DFT results

| Formula | Theory | Remark | Result |
|---|---|---|---|
| Al solute in Cu under +1.5 GPa at T = 620 °C | PBEsol | positive pressure is hydrostatic tension | exchange barrier 0.603 eV; solute's relaxation volume 2.55 Å³ |
| Bi in Ag at 480 °C and +1.5 GPa | PBEsol | positive pressure is hydrostatic tension | exchange barrier 0.375 eV; solute's relaxation volume 11.1 Å³; attempt frequency 1.87 THz |
| Fe solute in Al under +0.4 GPa at T = 550 °C | Our DFT code (LDA) | positive pressure is hydrostatic tension | exchange barrier 1.65 eV; attempt frequency 3.19 THz; activation energy of the solute's diffusion 2.40 eV; log10 of the solute's D in cm²/s -16.53 |
| Pb solute in Ag under −0.8 GPa at T = 750 °C | Our DFT code (LDA) | positive pressure is hydrostatic tension | exchange barrier 0.385 eV; attempt frequency 1.74 THz; activation energy of the solute's diffusion 1.62 eV; log10 of the solute's D in cm²/s -9.966 |
| Sb solute in Cu under −0.8 GPa at T = 380 °C | PBEsol | positive pressure is hydrostatic tension | exchange barrier 0.457 eV; solute's relaxation volume 10.9 Å³; attempt frequency 3.22 THz |
| Cu impurity in Rh at 770 °C | Our DFT code (LDA) | - | exchange barrier 0.984 eV; attempt frequency 3.15 THz; activation energy of the solute's diffusion 3.97 eV; log10 of the solute's D in cm²/s -20.68 |
| Cd solute in Cu under −0.8 GPa at T = 445 °C | Our DFT code (LDA) | positive pressure is hydrostatic tension | exchange barrier 0.495 eV; log10 of the solute's D in cm²/s -16.12 |
| Ag impurity in Rh at 770 °C | PBEsol | - | exchange barrier 1.10 eV; attempt frequency 3.59 THz |
| Sb impurity in Ag at 300 °C | PBEsol | - | exchange barrier 0.509 eV |
| Tl solute in Cu under +1.5 GPa at T = 310 °C | Our DFT code (LDA) | positive pressure is hydrostatic tension | exchange barrier 0.313 eV; solute's relaxation volume 11.8 Å³; attempt frequency 2.20 THz; log10 of the solute's D in cm²/s -16.43 |
| Zr solute in Al under +0.5 GPa at T = 520 °C | VASP (PBE) | positive pressure is hydrostatic tension | exchange barrier 1.02 eV; attempt frequency 5.18 THz; activation energy of the solute's diffusion 1.73 eV; log10 of the solute's D in cm²/s -12.61 |
| Zr in Cu at 800 °C and −0.5 GPa | VASP (PBE) | positive pressure is hydrostatic tension | exchange barrier 0.151 eV; solute's relaxation volume 12.9 Å³; attempt frequency 4.63 THz |